monoclinic YMg11Ni (C2/m) was studied in r²SCAN, where its states at the Fermi level per eV per atom of its element (Y 4d) equals 1.88 and its states at the Fermi level per eV per atom of its element (Ni 3d) equals 0.67. Y6Co2Au (Immm) was studied in r²SCAN, where its states at the Fermi level per eV per atom of its element (Y 4d) equals 0.88, its states at the Fermi level per eV per atom of its element (Co 3d) equals 0.58 and its states at the Fermi level per eV per atom of its element (Au 5d) equals 0.10. Within r²SCAN, La6RuRh2Ir (R3) is found to have a states at the Fermi level per eV per atom of its element (La 5d) of 0.48, a states at the Fermi level per eV per atom of its element (La 4f) of 0.050, a states at the Fermi level per eV per atom of its element (Ru 4d) of 0.20, a states at the Fermi level per eV per atom of its element (Rh 4d) of 0.13 and a states at the Fermi level per eV per atom of its element (Ir 5d) of 0.13. Within r²SCAN, MgAu6Ge (P4/mmm) is found to have a states at the Fermi level per eV per atom of its element (Au 5d) of 0.10, a states at the Fermi level per eV per atom of its element (Ge 4s) of 0.077 and a states at the Fermi level per eV per atom of its element (Ge 4p) of 0.67. tetragonal Sr5Pt2In (I4/mcm) was studied in r²SCAN, where its states at the Fermi level per eV per atom of its element (Sr 4d) equals 0.26, its states at the Fermi level per eV per atom of its element (Pt 5d) equals 0.049, its states at the Fermi level per eV per atom of its element (In 5s) equals 0.027 and its states at the Fermi level per eV per atom of its element (In 5p) equals 0.57. Within r²SCAN, orthorhombic Ba2Pd5As4 (Fmmm) is found to have a states at the Fermi level per eV per atom of its element (Ba 5d) of 0.26, a states at the Fermi level per eV per atom of its element (Pd 4d) of 0.25, a states at the Fermi level per eV per atom of its element (As 4s) of 0.032 and a states at the Fermi level per eV per atom of its element (As 4p) of 0.51. Within r²SCAN, MgIn4SnS8 (R3m) is found to have a states at the Fermi level per eV per atom of its element (In 5s) of 0.043, a states at the Fermi level per eV per atom of its element (In 5p) of 0.020, a states at the Fermi level per eV per atom of its element (Sn 5s) of 0.78, a states at the Fermi level per eV per atom of its element (Sn 5p) of 0.011 and a states at the Fermi level per eV per atom of its element (S 3p) of 0.19. tetragonal Ba2Zn4In3Sn (P-4m2) was studied in r²SCAN, where its states at the Fermi level per eV per atom of its element (Ba 5d) equals 0.56, its states at the Fermi level per eV per atom of its element (Zn 3d) equals 0.012, its states at the Fermi level per eV per atom of its element (In 5s) equals 0.063, its states at the Fermi level per eV per atom of its element (In 5p) equals 0.60, its states at the Fermi level per eV per atom of its element (Sn 5s) equals 0.067 and its states at the Fermi level per eV per atom of its element (Sn 5p) equals 0.48. Within r2SCAN+U, triclinic Cr9(PO4)8 (P-1) is found to have a states at the Fermi level per eV per atom of its element (Cr 3d) of 1.04, a states at the Fermi level per eV per atom of its element (P 3p) of 0.008 and a states at the Fermi level per eV per atom of its element (O 2p) of 0.055. orthorhombic LaPS (Pnma) was studied in r²SCAN, where its states at the Fermi level per eV per atom of its element (La 5d) equals 0.001, its states at the Fermi level per eV per atom of its element (La 4f) equals 0.001, its states at the Fermi level per eV per atom of its element (P 3p) equals 0.009 and its states at the Fermi level per eV per atom of its element (S 3p) equals 0.001. hexagonal LaRh2Al3 (P6/mmm) was studied in r²SCAN, where its states at the Fermi level per eV per atom of its element (La 5d) equals 0.76, its states at the Fermi level per eV per atom of its element (La 4f) equals 0.070, its states at the Fermi level per eV per atom of its element (Rh 4d) equals 0.48 and its states at the Fermi level per eV per atom of its element (Al 3p) equals 0.42. orthorhombic Sr2PdPtZn (Imm2) was studied in r²SCAN, where its states at the Fermi level per eV per atom of its element (Sr 4d) equals 0.47, its states at the Fermi level per eV per atom of its element (Pd 4d) equals 0.13, its states at the Fermi level per eV per atom of its element (Pt 5d) equals 0.16 and its states at the Fermi level per eV per atom of its element (Zn 3d) equals 0.009. Within r²SCAN, monoclinic Ni8SiAs2 (C2/m) is found to have a states at the Fermi level per eV per atom of its element (Ni 3d) of 0.58, a states at the Fermi level per eV per atom of its element (Si 3p) of 0.25, a states at the Fermi level per eV per atom of its element (As 4s) of 0.035 and a states at the Fermi level per eV per atom of its element (As 4p) of 0.32. Within r²SCAN, monoclinic TiRh2P12 (C2/c) is found to have a states at the Fermi level per eV per atom of its element (Ti 3d) of 0.59, a states at the Fermi level per eV per atom of its element (Rh 4d) of 0.11 and a states at the Fermi level per eV per atom of its element (P 3p) of 0.081. Within r²SCAN, monoclinic La4PdGa (C2/c) is found to have a states at the Fermi level per eV per atom of its element (La 5d) of 0.90, a states at the Fermi level per eV per atom of its element (La 4f) of 0.10, a states at the Fermi level per eV per atom of its element (Pd 4d) of 0.15, a states at the Fermi level per eV per atom of its element (Ga 4s) of 0.029 and a states at the Fermi level per eV per atom of its element (Ga 4p) of 0.45. Within r2SCAN+rVV10, monoclinic K2ReS4 (P2_1/m) is found to have a states at the Fermi level per eV per atom of its element (Re 5d) of 1.23 and a states at the Fermi level per eV per atom of its element (S 3p) of 0.36. Within r²SCAN, hexagonal Cr4ZnGaC2 (P-6m2) is found to have a states at the Fermi level per eV per atom of its element (Cr 3d) of 0.45, a states at the Fermi level per eV per atom of its element (Zn 3d) of 0.006, a states at the Fermi level per eV per atom of its element (Ga 4s) of 0.009, a states at the Fermi level per eV per atom of its element (Ga 4p) of 0.11 and a states at the Fermi level per eV per atom of its element (C 2p) of 0.094. Within r2SCAN+U, Sr16Ti8O31 (P-1) is found to have a states at the Fermi level per eV per atom of its element (Sr 4d) of 0.002, a states at the Fermi level per eV per atom of its element (Ti 3d) of 0.096 and a states at the Fermi level per eV per atom of its element (O 2p) of 0.002. Within r²SCAN, MgAg7Zn2Sb2 (Cmmm) is found to have a states at the Fermi level per eV per atom of its element (Ag 4d) of 0.039, a states at the Fermi level per eV per atom of its element (Zn 3d) of 0.011, a states at the Fermi level per eV per atom of its element (Sb 5s) of 0.029 and a states at the Fermi level per eV per atom of its element (Sb 5p) of 0.58. Pd4Si (P4/nbm) was studied in r²SCAN, where its states at the Fermi level per eV per atom of its element (Pd 4d) equals 0.29 and its states at the Fermi level per eV per atom of its element (Si 3p) equals 0.33. Within r²SCAN, trigonal Ag5HgSbO6 (P-31c) is found to have a states at the Fermi level per eV per atom of its element (Ag 4d) of 0.027, a states at the Fermi level per eV per atom of its element (Hg 5d) of 0.014, a states at the Fermi level per eV per atom of its element (Sb 5s) of 0.001, a states at the Fermi level per eV per atom of its element (Sb 5p) of 0.001 and a states at the Fermi level per eV per atom of its element (O 2p) of 0.032. Within r²SCAN, hexagonal YMgTl (P-62m) is found to have a states at the Fermi level per eV per atom of its element (Y 4d) of 0.21, a states at the Fermi level per eV per atom of its element (Tl 6s) of 0.001 and a states at the Fermi level per eV per atom of its element (Tl 6p) of 0.062. Zr10GeSb6 (P-31m) was studied in r²SCAN, where its states at the Fermi level per eV per atom of its element (Zr 4d) equals 0.86, its states at the Fermi level per eV per atom of its element (Ge 4s) equals 0.012, its states at the Fermi level per eV per atom of its element (Ge 4p) equals 0.045, its states at the Fermi level per eV per atom of its element (Sb 5s) equals 0.009 and its states at the Fermi level per eV per atom of its element (Sb 5p) equals 0.092. Within r²SCAN, orthorhombic La2Ag5Zn5 (Pmmm) is found to have a states at the Fermi level per eV per atom of its element (La 5d) of 1.30, a states at the Fermi level per eV per atom of its element (La 4f) of 0.13, a states at the Fermi level per eV per atom of its element (Ag 4d) of 0.047 and a states at the Fermi level per eV per atom of its element (Zn 3d) of 0.007. Within r²SCAN, hexagonal HfTaNi6 (P-6m2) is found to have a states at the Fermi level per eV per atom of its element (Hf 5d) of 0.26, a states at the Fermi level per eV per atom of its element (Ta 5d) of 0.55 and a states at the Fermi level per eV per atom of its element (Ni 3d) of 0.30. orthorhombic Y3RhIr2Zn2In (Amm2) was studied in r²SCAN, where its states at the Fermi level per eV per atom of its element (Y 4d) equals 0.68, its states at the Fermi level per eV per atom of its element (Rh 4d) equals 0.39, its states at the Fermi level per eV per atom of its element (Ir 5d) equals 0.40, its states at the Fermi level per eV per atom of its element (Zn 3d) equals 0.012, its states at the Fermi level per eV per atom of its element (In 5s) equals 0.083 and its states at the Fermi level per eV per atom of its element (In 5p) equals 0.59. Within r²SCAN, Mg4CrRh5 (P4/mmm) is found to have a states at the Fermi level per eV per atom of its element (Cr 3d) of 0.87 and a states at the Fermi level per eV per atom of its element (Rh 4d) of 0.62. Within r²SCAN, cubic PdAsSe (P2_13) is found to have a states at the Fermi level per eV per atom of its element (Pd 4d) of 0.55, a states at the Fermi level per eV per atom of its element (As 4s) of 0.11, a states at the Fermi level per eV per atom of its element (As 4p) of 0.27 and a states at the Fermi level per eV per atom of its element (Se 4p) of 0.55. rhombohedral Ca3Pd8Ag (R3m) was studied in r²SCAN, where its states at the Fermi level per eV per atom of its element (Ca 3d) equals 0.16, its states at the Fermi level per eV per atom of its element (Pd 4d) equals 0.57 and its states at the Fermi level per eV per atom of its element (Ag 4d) equals 0.019. Within r²SCAN, orthorhombic TiV3Ru4 (Pmmm) is found to have a states at the Fermi level per eV per atom of its element (Ti 3d) of 0.44, a states at the Fermi level per eV per atom of its element (V 3d) of 1.52 and a states at the Fermi level per eV per atom of its element (Ru 4d) of 0.52. Within r2SCAN+rVV10, Ba2RhGa (R3m) is found to have a states at the Fermi level per eV per atom of its element (Ba 5d) of 0.98, a states at the Fermi level per eV per atom of its element (Rh 4d) of 0.57, a states at the Fermi level per eV per atom of its element (Ga 4s) of 0.069 and a states at the Fermi level per eV per atom of its element (Ga 4p) of 0.62. Within r²SCAN, Y3PdAl5 (P-62m) is found to have a states at the Fermi level per eV per atom of its element (Y 4d) of 0.48, a states at the Fermi level per eV per atom of its element (Pd 4d) of 0.11 and a states at the Fermi level per eV per atom of its element (Al 3p) of 0.17.